Relaxed structures from a DFT study of these cases:
- atomic Si on the Nb(110) surface; 1.6 Si atoms/nm²
- subsurface interstitial Si under the Nb(110) surface; 1.6 Si atoms/nm²
- inward diffusion of Si at the Nb(110) surface; 1.6 Si atoms/nm²
- outward diffusion of Si at the Nb(110) surface; 1.6 Si atoms/nm²
- the transition state for diffusion of Si into the Nb(110) surface; 1.6 Si atoms/nm²

They can include metastable forms, forms that only their symmetry keeps from distorting, and reference structures, such as a clean host or a free molecule. Many lattices were held, and may come from another functional. Learned potentials proposed many of the starting structures, and made any amorphous part.

A slab (48 Nb and 1 Si atoms), relaxed in rev-vdW-DF2 with the first 16 atoms held:
49
Lattice="8.0564 0 0 -2.6855 7.5957 0 0 0 25.1" pbc="T T F"
Nb 4.028 0 5.5
Nb 6.714 0.949 5.5
Nb 1.343 1.899 5.5
Nb 4.028 2.848 5.5
Nb -1.343 3.798 5.5
Nb 1.343 4.747 5.5
Nb 4.028 5.697 5.5
Nb -1.343 6.646 5.5
Nb 0 0 7.826
Nb 2.686 0.949 7.826
Nb 5.371 1.899 7.826
Nb 0 2.848 7.826
Nb 2.686 3.798 7.826
Nb 5.371 4.747 7.826
Nb 0 5.697 7.826
Nb 2.686 6.646 7.826
Nb 4.027 0.003 10.153
Nb 6.713 0.949 10.157
Nb 1.343 1.896 10.152
Nb 4.021 2.853 10.15
Nb 6.71 3.797 10.152
Nb 1.343 4.747 10.156
Nb 4.031 5.697 10.152
Nb -1.336 6.641 10.151
Nb 8.05 0.003 12.485
Nb 2.685 0.949 12.48
Nb 5.376 1.894 12.485
Nb 0.001 2.85 12.477
Nb 2.676 3.803 12.47
Nb 5.37 4.746 12.48
Nb 0.008 5.69 12.47
Nb 2.683 6.643 12.478
Nb 4.039 0.007 14.815
Nb 6.713 0.949 14.848
Nb 1.33 1.891 14.814
Nb 4.046 2.834 14.769
Nb 6.71 3.783 14.814
Nb 1.342 4.747 14.81
Nb 4.031 5.709 14.815
Nb -1.363 6.659 14.769
Nb 2.684 0.949 17.039
Nb 2.804 3.712 17.006
Nb 5.369 4.746 17.039
Nb -0.122 5.781 17.006
Nb 8.03 0.017 17.101
Nb 5.394 1.881 17.101
Nb 0.001 2.852 17.173
Nb 2.683 6.643 17.174
Si 1.342 4.747 18.737

A slab (48 Nb and 1 Si atoms), relaxed in rev-vdW-DF2 with the first 16 atoms held:
49
Lattice="8.0564 0 0 -2.6855 7.5957 0 0 0 25.1" pbc="T T F"
Nb 4.028 0 5.5
Nb 6.714 0.949 5.5
Nb 1.343 1.899 5.5
Nb 4.028 2.848 5.5
Nb -1.343 3.798 5.5
Nb 1.343 4.747 5.5
Nb 4.028 5.697 5.5
Nb -1.343 6.646 5.5
Nb 0 0 7.826
Nb 2.686 0.949 7.826
Nb 5.371 1.899 7.826
Nb 0 2.848 7.826
Nb 2.686 3.798 7.826
Nb 5.371 4.747 7.826
Nb 0 5.697 7.826
Nb 2.686 6.646 7.826
Nb 1.346 1.899 10.137
Nb -1.344 3.801 10.137
Nb 6.709 0.942 10.16
Nb 4.031 2.848 10.151
Nb 1.348 4.754 10.16
Nb 4.026 5.699 10.172
Nb -1.343 6.648 10.151
Nb 1.346 7.594 10.172
Nb 2.701 0.941 12.449
Nb 0.016 2.87 12.423
Nb 5.358 4.758 12.449
Nb -0.004 0.011 12.483
Nb 5.384 1.898 12.483
Nb 2.695 3.786 12.474
Nb -0.013 5.701 12.474
Nb 2.674 6.629 12.568
Nb 6.802 1.073 14.798
Nb 1.414 1.876 14.758
Nb 4.076 2.808 14.787
Nb 6.669 3.856 14.757
Nb -1.395 6.677 14.786
Nb 1.29 4.672 14.854
Nb 3.93 5.725 14.875
Nb 1.404 7.512 14.876
Si 3.172 7.329 16.89
Nb 2.989 0.71 17.115
Nb 0.087 2.972 17.118
Nb 2.811 3.33 17.135
Nb 5.046 4.951 17.114
Nb -0.482 5.659 17.135
Nb 0.256 0.314 17.174
Nb 5.582 2.241 17.174
Nb 1.864 5.484 17.822

A slab (48 Nb and 1 Si atoms), relaxed in rev-vdW-DF2 with the first 16 atoms held:
49
Lattice="8.0564 0 0 -2.6855 7.5957 0 0 0 25.1" pbc="T T F"
Nb 4.028 0 5.5
Nb 6.714 0.949 5.5
Nb 1.343 1.899 5.5
Nb 4.028 2.848 5.5
Nb -1.343 3.798 5.5
Nb 1.343 4.747 5.5
Nb 4.028 5.697 5.5
Nb -1.343 6.646 5.5
Nb 0 0 7.826
Nb 2.686 0.949 7.826
Nb 5.371 1.899 7.826
Nb 0 2.848 7.826
Nb 2.686 3.798 7.826
Nb 5.371 4.747 7.826
Nb 0 5.697 7.826
Nb 2.686 6.646 7.826
Nb 1.342 1.897 10.143
Nb 1.342 4.749 10.146
Nb 4.031 5.699 10.143
Nb -1.34 6.646 10.14
Nb 4.031 0.003 10.164
Nb 6.717 0.948 10.158
Nb 4.028 2.85 10.163
Nb 6.713 3.796 10.163
Nb 8.039 0.016 12.458
Nb 2.67 0.935 12.498
Nb 5.346 1.918 12.499
Nb -0.003 2.855 12.488
Nb 2.709 3.783 12.455
Nb 5.382 4.771 12.499
Nb -0.005 5.703 12.477
Nb 2.681 6.649 12.489
Nb 1.369 4.731 14.731
Nb 6.656 0.993 14.785
Nb 1.335 1.918 14.828
Nb -1.335 3.826 14.835
Nb 4.011 5.701 14.828
Nb -1.369 6.667 14.798
Nb 1.322 7.581 14.836
Nb 4.002 2.869 14.894
Si 0.124 5.614 16.805
Nb 7.863 0.139 16.936
Nb 2.644 0.926 17.092
Nb 5.351 1.915 17.133
Nb -0.032 2.925 17.096
Nb 2.583 3.873 17.085
Nb 5.38 4.797 17.092
Nb 2.61 6.656 17.096
Nb -1.325 6.635 18.577

A slab (48 Nb and 1 Si atoms), relaxed in rev-vdW-DF2 with the first 16 atoms held:
49
Lattice="8.0564 0 0 -2.6855 7.5957 0 0 0 25.1" pbc="T T F"
Nb 4.028 0 5.5
Nb 6.714 0.949 5.5
Nb 1.343 1.899 5.5
Nb 4.028 2.848 5.5
Nb -1.343 3.798 5.5
Nb 1.343 4.747 5.5
Nb 4.028 5.697 5.5
Nb -1.343 6.646 5.5
Nb 0 0 7.826
Nb 2.686 0.949 7.826
Nb 5.371 1.899 7.826
Nb 0 2.848 7.826
Nb 2.686 3.798 7.826
Nb 5.371 4.747 7.826
Nb 0 5.697 7.826
Nb 2.686 6.646 7.826
Nb 6.633 0.835 10.095
Nb 1.425 1.872 10.066
Nb 6.661 3.866 10.066
Nb 4.056 2.857 10.179
Nb 1.346 4.752 10.214
Nb 4.014 5.672 10.229
Nb -1.344 6.676 10.179
Nb 1.324 7.574 10.228
Nb -0.326 2.388 11.983
Nb 2.65 1.054 12.623
Nb 5.226 1.858 12.605
Nb 2.834 3.888 12.594
Nb 5.481 4.749 12.623
Nb 0.035 5.868 12.594
Nb 2.698 6.664 12.649
Nb 5.381 7.445 12.605
Si 0.606 3.707 13.64
Nb 6.791 1.059 14.989
Nb 4.108 0.157 15.063
Nb 1.436 1.931 15.144
Nb 4.054 2.937 15.06
Nb -1.344 3.896 15.145
Nb 4.15 5.825 15.063
Nb -1.269 6.701 15.06
Nb 1.555 5.048 15.366
Nb 0.075 0.121 17.325
Nb 5.459 2.011 17.325
Nb 0.071 2.949 17.315
Nb 2.795 1.025 17.377
Nb 2.811 3.848 17.4
Nb 5.405 4.877 17.38
Nb 0.004 5.832 17.399
Nb 2.838 6.861 17.378

A slab (48 Nb and 1 Si atoms), relaxed in rev-vdW-DF2 with the first 16 atoms held:
49
Lattice="8.0564 0 0 -2.6855 7.5957 0 0 0 25.1" pbc="T T F"
Nb 4.028 0 5.5
Nb 6.714 0.949 5.5
Nb 1.343 1.899 5.5
Nb 4.028 2.848 5.5
Nb -1.343 3.798 5.5
Nb 1.343 4.747 5.5
Nb 4.028 5.697 5.5
Nb -1.343 6.646 5.5
Nb 0 0 7.826
Nb 2.686 0.949 7.826
Nb 5.371 1.899 7.826
Nb 0 2.848 7.826
Nb 2.686 3.798 7.826
Nb 5.371 4.747 7.826
Nb 0 5.697 7.826
Nb 2.686 6.646 7.826
Nb 4.079 2.782 10.065
Nb 1.262 4.775 10.068
Nb 4.107 5.808 10.098
Nb 6.728 0.976 10.229
Nb 1.34 1.896 10.209
Nb 6.685 3.791 10.176
Nb -1.323 6.668 10.229
Nb 1.345 7.566 10.177
Nb 3.009 4.25 11.993
Nb 2.652 0.787 12.589
Nb 5.263 1.898 12.622
Nb -0.148 2.762 12.59
Nb 5.516 4.793 12.602
Nb 0.036 5.597 12.618
Nb 2.68 6.797 12.601
Nb 5.361 7.583 12.648
Si 2.07 2.935 13.65
Nb 3.956 5.596 14.989
Nb 6.595 0.828 15.061
Nb 4.033 2.76 15.137
Nb 6.694 3.716 15.059
Nb 1.252 4.724 15.14
Nb -1.416 6.493 15.06
Nb 1.271 7.551 15.056
Nb 1.132 1.599 15.382
Nb 2.618 3.707 17.312
Nb 5.287 4.643 17.328
Nb 2.614 6.533 17.326
Nb 2.694 0.83 17.405
Nb 5.337 1.774 17.377
Nb -0.122 2.814 17.401
Nb -0.107 5.628 17.378
Nb 5.22 7.382 17.376

A slab (48 Nb and 1 Si atoms), relaxed in rev-vdW-DF2 with the first 16 atoms held:
49
Lattice="8.0564 0 0 -2.6855 7.5957 0 0 0 25.1" pbc="T T F"
Nb 4.028 0 5.5
Nb 6.714 0.949 5.5
Nb 1.343 1.899 5.5
Nb 4.028 2.848 5.5
Nb -1.343 3.798 5.5
Nb 1.343 4.747 5.5
Nb 4.028 5.697 5.5
Nb -1.343 6.646 5.5
Nb 0 0 7.826
Nb 2.686 0.949 7.826
Nb 5.371 1.899 7.826
Nb 0 2.848 7.826
Nb 2.686 3.798 7.826
Nb 5.371 4.747 7.826
Nb 0 5.697 7.826
Nb 2.686 6.646 7.826
Nb 1.349 1.894 10.149
Nb 6.693 3.812 10.137
Nb 4.023 5.7 10.147
Nb 1.36 7.583 10.127
Nb 6.723 0.957 10.166
Nb 4.023 2.848 10.167
Nb 1.338 4.735 10.166
Nb -1.345 6.651 10.168
Nb 0.017 0.036 12.524
Nb 2.683 0.95 12.467
Nb 5.37 1.901 12.465
Nb -0.004 2.85 12.465
Nb 2.657 3.768 12.524
Nb 5.375 4.743 12.487
Nb -0.003 5.695 12.465
Nb 2.685 6.645 12.489
Nb 3.947 0.056 14.711
Si 1.325 1.909 14.686
Nb 6.72 0.994 14.806
Nb 4.005 2.857 14.814
Nb -1.305 3.769 14.811
Nb 1.302 4.724 14.807
Nb 4.025 5.698 14.778
Nb -1.36 6.663 14.814
Nb 2.701 6.634 16.885
Nb 2.61 1.002 16.959
Nb -0.021 2.861 17.024
Nb 5.332 4.772 17.031
Nb -0.013 0.052 17.05
Nb 5.343 1.937 17.106
Nb 2.631 3.792 17.053
Nb -0.048 5.708 17.105
Nb 1.42 7.535 18.803

A slab (48 Nb and 1 Si atoms), relaxed in rev-vdW-DF2 with the first 16 atoms held:
49
Lattice="8.0564 0 0 -2.6855 7.5957 0 0 0 25.1" pbc="T T F"
Nb 4.028 0 5.5
Nb 6.714 0.949 5.5
Nb 1.343 1.899 5.5
Nb 4.028 2.848 5.5
Nb -1.343 3.798 5.5
Nb 1.343 4.747 5.5
Nb 4.028 5.697 5.5
Nb -1.343 6.646 5.5
Nb 0 0 7.826
Nb 2.686 0.949 7.826
Nb 5.371 1.899 7.826
Nb 0 2.848 7.826
Nb 2.686 3.798 7.826
Nb 5.371 4.747 7.826
Nb 0 5.697 7.826
Nb 2.686 6.646 7.826
Nb -1.34 3.799 10.136
Nb 4.026 5.701 10.137
Nb 4.025 0.002 10.173
Nb 6.713 0.953 10.151
Nb 1.346 1.899 10.172
Nb 4.023 2.842 10.16
Nb 1.345 4.748 10.151
Nb -1.338 6.654 10.159
Nb 0.015 2.842 12.449
Nb 5.386 4.773 12.421
Nb 8.043 0.008 12.472
Nb 5.366 1.913 12.483
Nb 2.697 3.798 12.482
Nb 0.008 5.688 12.472
Nb 2.671 6.66 12.45
Nb 2.674 0.936 12.568
Nb 6.658 0.985 14.785
Nb 4.117 2.979 14.798
Nb -1.274 3.781 14.755
Nb 1.389 4.711 14.786
Nb 3.981 5.758 14.757
Nb 3.928 0.032 14.876
Nb 1.405 1.819 14.879
Nb -1.399 6.576 14.851
Si 3.178 1.639 16.891
Nb 0.301 2.623 17.112
Nb 5.449 4.883 17.119
Nb 0.118 5.239 17.131
Nb 2.357 6.849 17.114
Nb 4.885 7.569 17.133
Nb 5.629 2.225 17.176
Nb 2.891 4.143 17.177
Nb -0.827 7.396 17.813

A slab (48 Nb and 1 Si atoms), relaxed in rev-vdW-DF2 with the first 16 atoms held:
49
Lattice="8.0564 0 0 -2.6855 7.5957 0 0 0 25.1" pbc="T T F"
Nb 4.028 0 5.5
Nb 6.714 0.949 5.5
Nb 1.343 1.899 5.5
Nb 4.028 2.848 5.5
Nb -1.343 3.798 5.5
Nb 1.343 4.747 5.5
Nb 4.028 5.697 5.5
Nb -1.343 6.646 5.5
Nb 0 0 7.826
Nb 2.686 0.949 7.826
Nb 5.371 1.899 7.826
Nb 0 2.848 7.826
Nb 2.686 3.798 7.826
Nb 5.371 4.747 7.826
Nb 0 5.697 7.826
Nb 2.686 6.646 7.826
Nb 4.05 2.83 10.098
Nb 1.318 4.761 10.098
Nb 6.726 0.937 10.175
Nb 1.344 1.9 10.165
Nb 6.713 3.796 10.175
Nb 4.024 5.69 10.166
Nb -1.358 6.653 10.175
Nb 1.341 7.593 10.175
Nb 2.684 3.794 12.303
Nb 5.457 1.834 12.437
Nb -0.089 5.755 12.437
Nb 2.698 0.975 12.535
Nb 0.021 2.868 12.535
Nb 5.348 4.72 12.535
Nb 2.669 6.614 12.534
Nb 5.369 7.593 12.545
Si 2.686 3.798 14.726
Nb 6.793 0.892 14.94
Nb 1.3 1.837 14.938
Nb 4.539 2.484 14.928
Nb 0.829 5.107 14.927
Nb 4.072 5.756 14.933
Nb -1.422 6.701 14.941
Nb 6.713 3.795 14.957
Nb 1.342 7.593 14.957
Nb 2.688 0.988 17.231
Nb 0.036 2.863 17.232
Nb 2.684 3.795 17.239
Nb 5.328 4.722 17.226
Nb 2.676 6.596 17.226
Nb 0 -0.001 17.28
Nb 5.5 1.816 17.374
Nb -0.119 5.79 17.374

A slab (48 Nb and 1 Si atoms), relaxed in rev-vdW-DF2 with the first 16 atoms held:
49
Lattice="8.0564 0 0 -2.6855 7.5957 0 0 0 25.1" pbc="T T F"
Nb 4.028 0 5.5
Nb 6.714 0.949 5.5
Nb 1.343 1.899 5.5
Nb 4.028 2.848 5.5
Nb -1.343 3.798 5.5
Nb 1.343 4.747 5.5
Nb 4.028 5.697 5.5
Nb -1.343 6.646 5.5
Nb 0 0 7.826
Nb 2.686 0.949 7.826
Nb 5.371 1.899 7.826
Nb 0 2.848 7.826
Nb 2.686 3.798 7.826
Nb 5.371 4.747 7.826
Nb 0 5.697 7.826
Nb 2.686 6.646 7.826
Nb 4.022 0.003 10.148
Nb -1.337 3.793 10.148
Nb 6.709 0.946 10.157
Nb 1.343 1.899 10.155
Nb 4.031 2.849 10.153
Nb 1.342 4.75 10.153
Nb 4.024 5.691 10.175
Nb -1.344 6.64 10.157
Nb 2.692 0.946 12.479
Nb 5.389 1.884 12.468
Nb -0.004 2.851 12.481
Nb 2.683 3.794 12.482
Nb 5.358 4.745 12.503
Nb -0.018 5.707 12.467
Nb 2.69 6.633 12.504
Nb 5.367 7.587 12.484
Nb 1.348 1.903 14.728
Nb 4.042 2.836 14.795
Nb 6.702 3.816 14.814
Nb 1.33 4.754 14.796
Nb -1.348 6.619 14.848
Nb 1.366 7.588 14.814
Nb 6.694 0.933 14.851
Nb 4.026 5.692 14.867
Nb 2.697 0.952 16.974
Nb 0.005 2.857 16.98
Si 2.685 3.791 16.951
Nb 0.009 0.016 17.123
Nb 5.224 1.96 17.135
Nb 5.413 4.81 17.085
Nb 0.112 5.576 17.133
Nb 2.731 6.702 17.09
Nb 1.629 2.283 18.836

A slab (48 Nb and 1 Si atoms), relaxed in rev-vdW-DF2 with the first 16 atoms held:
49
Lattice="8.0564 0 0 -2.6855 7.5957 0 0 0 25.1" pbc="T T F"
Nb 4.028 0 5.5
Nb 6.714 0.949 5.5
Nb 1.343 1.899 5.5
Nb 4.028 2.848 5.5
Nb -1.343 3.798 5.5
Nb 1.343 4.747 5.5
Nb 4.028 5.697 5.5
Nb -1.343 6.646 5.5
Nb 0 0 7.826
Nb 2.686 0.949 7.826
Nb 5.371 1.899 7.826
Nb 0 2.848 7.826
Nb 2.686 3.798 7.826
Nb 5.371 4.747 7.826
Nb 0 5.697 7.826
Nb 2.686 6.646 7.826
Nb 6.73 0.938 10.128
Nb 4.034 2.844 10.15
Nb 1.323 4.761 10.137
Nb -1.349 6.651 10.148
Nb 4.025 0.004 10.168
Nb 1.351 1.907 10.166
Nb 6.709 3.799 10.168
Nb 4.024 5.686 10.166
Nb 8.055 0.001 12.491
Nb 2.702 0.988 12.525
Nb 5.369 1.9 12.466
Nb -0.001 2.852 12.465
Nb 2.679 3.803 12.462
Nb 5.34 4.719 12.525
Nb 0.003 5.695 12.488
Nb 2.682 6.646 12.464
Nb 6.631 1.008 14.711
Si 4.007 2.862 14.674
Nb 4.008 0.018 14.816
Nb 1.348 1.944 14.81
Nb 6.69 3.812 14.817
Nb 1.379 4.722 14.813
Nb 3.988 5.676 14.811
Nb -1.347 6.649 14.78
Nb 5.284 1.961 16.948
Nb -2.673 7.588 16.886
Nb 2.667 3.812 17.024
Nb -0.041 5.726 17.036
Nb 2.666 0.997 17.06
Nb -0.03 2.897 17.107
Nb 5.321 4.751 17.064
Nb 2.632 6.659 17.106
Nb 6.766 0.916 18.797

A slab (48 Nb and 1 Si atoms), relaxed in rev-vdW-DF2 with the first 16 atoms held:
49
Lattice="8.0564 0 0 -2.6855 7.5957 0 0 0 25.1" pbc="T T F"
Nb 4.028 0 5.5
Nb 6.714 0.949 5.5
Nb 1.343 1.899 5.5
Nb 4.028 2.848 5.5
Nb -1.343 3.798 5.5
Nb 1.343 4.747 5.5
Nb 4.028 5.697 5.5
Nb -1.343 6.646 5.5
Nb 0 0 7.826
Nb 2.686 0.949 7.826
Nb 5.371 1.899 7.826
Nb 0 2.848 7.826
Nb 2.686 3.798 7.826
Nb 5.371 4.747 7.826
Nb 0 5.697 7.826
Nb 2.686 6.646 7.826
Nb 4.048 2.843 10.138
Nb 1.309 4.756 10.105
Nb 4.043 5.711 10.141
Nb 4.042 0.009 10.172
Nb 6.74 0.944 10.159
Nb 1.342 1.873 10.155
Nb 6.711 3.779 10.192
Nb -1.329 6.633 10.178
Nb 2.629 3.837 12.298
Nb 2.767 6.666 12.441
Nb 2.733 0.938 12.501
Nb -0.008 2.782 12.542
Nb 5.398 4.696 12.513
Nb 0.032 5.657 12.508
Nb -2.599 7.553 12.518
Nb 5.425 1.857 12.559
Si 3.892 3.151 14.321
Nb 1.505 4.643 14.766
Nb 1.37 7.382 14.775
Nb 6.908 0.868 14.941
Nb 1.569 1.801 14.878
Nb 4.171 5.715 14.86
Nb -1.257 6.508 14.872
Nb -1.229 3.624 14.958
Nb 4.666 1.841 16.285
Nb 3.009 3.873 16.942
Nb 0.238 5.549 17.131
Nb 2.782 6.648 17.086
Nb 0.575 2.804 17.234
Nb 5.758 4.549 17.238
Nb -2.532 7.351 17.208
Nb 2.618 0.627 17.342
Nb 6.518 1.879 17.994
